DFT results

amorphous In-Ga-Zn oxide (In:Ga:Zn = 3:1:2), O atom (neighbours Ga at 1.95 Å (which has 5 O), Zn at 1.97 Å (4 O), In at 2.17 Å (6 O), In at 2.43 Å (6 O)), defect-free, quenched sample 2, 1 eV broadening, energy scale calibrated to ZnO's measured peak by LAK with a full core hole on r2SCAN geometries (remark: such values missed their lab check; a learned potential made the glass) => O K-edge XAS peak position (5th of 5 peaks) 544.5 eV